compound, symmetry, theory, result
LaYMn2Si2C, Cm, r2SCAN, Drude plasma energy ħΩ_p 0.90 eV; Fermi-surface rms average of vF 1.71 ×10⁵ m/s; figure of merit ρ0λ 115 ×10⁻¹⁶ Ω m²; lowest Drude plasma frequency 0.80 eV; maximum Drude plasma frequency 1.01 eV; resistivity–mean free path product along the best axis 102 ×10⁻¹⁶ Ω m²
Cu1 Hf1 Na1 S1 Se2, Cmcm, r2SCAN, energy separation ΔE to the next valence band 0.27 eV
cesium vanadium fluoride Cs₂VF₆, Immm, HSE06, computed lowest direct bandgap 3.36 eV
As1 Au2 Ba4 P1, P2/m, r2SCAN+rVV10 shifted to the HSE06 gap, "RI (589 nm, ⊥ bc plane) 4.24; RI at 589 nm (along c) 4.22; refractive index along the b axis at 589 nm 4.27"
platinum silicide PtSi₆₄, P4̄3m, r2SCAN, volume 20.0 A^3/atom
La-Pd-Cu-Zn compound La₂PdCu₃Zn₄, P4̄m2, r2SCAN, EFG Vzz (La) -0.38 ×10²¹ V/m²; asymmetry parameter of the electric field gradient at La 0.47; modulus of the lanthanum nuclear quadrupole coupling e²Qq/h 1.90 MHz; highest-frequency La NQR line 0.397 MHz; EFG Vzz (Pd) 8.43 ×10²¹ V/m²; asymmetry parameter of the electric field gradient at Pd 0.00
Cs2LiUCl6, Fm-3m, r2SCAN+U, E_above_hull 0.0 meV per atom; theoretical density 3.93 g/cm3
Hf-Nb-Mo compound HfNb₃Mo₂, P4/mmm, r2SCAN, average net Bader charge per Hf atom 0.61 e; average net Bader charge per Nb atom 0.22 e; average net Bader charge per Mo atom -0.63 e
C₂H₆AlCl₃Se, Pbcm, HSE06, computed lowest direct bandgap 6.10 eV; computed Eg (with SOC) 5.98 eV
Sr-Ni-Zn compound Sr₂NiZn₂, C2/m, r2SCAN, interband imaginary permittivity ε″ at 3 eV 5.8; interband imaginary permittivity ε″ at 5 eV 2.2
TaFeCoAl, F-43m, r2SCAN, bulk modulus K 195 GPa
C₁₀H₁₈N₂NiO₈, P2₁/c, r2SCAN+rVV10, bulk modulus K 21 GPa
ordered Mg₀.₂Zn₀.₈Cu, P4/mmm, r2SCAN, stiffness matrix element C11 131 GPa; stiffness matrix element C12 111 GPa; stiffness matrix element C13 108 GPa; stiffness matrix element C33 134 GPa; stiffness matrix element C44 90.3 GPa; stiffness matrix element C66 93.5 GPa
Zn-Ga compound ZnGa₈, I4/mmm, r2SCAN, resistivity–mean free path product along the worst axis 7.08 ×10⁻¹⁶ Ω m²
Y-Sc-Ag compound YSc₂Ag₃, P4/mmm, r2SCAN, shear modulus μ 31.2 GPa; E 83.3 GPa; Poisson ratio (ν) 0.33; theoretical density 6.58 g/cm3; bulk modulus B 83.0 GPa; universal anisotropy index (5G_V/GR + KV/KR − 6) 0.48
V-Fe-Ru compound V₂Fe₃Ru₃, R3m, r2SCAN, nearest-neighbour spacing d(Fe–Fe) 2.52 Å; dNN(Fe–Ru) 2.52 Å; dNN(V–Ru) 2.53 Å; dNN(V–Fe) 2.54 Å